Compound & Space group & Case & Theory & Electron affinity [eV] \\
\hline
FSeTl$_3$ & P2$_1$/m & (010)-oriented surface, 6.3 Å slab & BEEF-vdW & 3.34 \\